uncovered (110) face of tungsten, surface W atom (bonded to 10 W, and to C of the adsorbate; level with the adsorbate-free surface's top heavy atom; one of 2 alike) beside reacted InMe3 (split into CH3In (on W) and 2 × CH3 (on W)), surface coverage 0.88 nm⁻² by r2SCAN+rVV10 (remark: other products may be lower) => length of the shortest tungsten–tungsten bond 2.68 Å, maximum W–W bond length 3.17 Å, r(W_surf–C_ads) 2.27 Å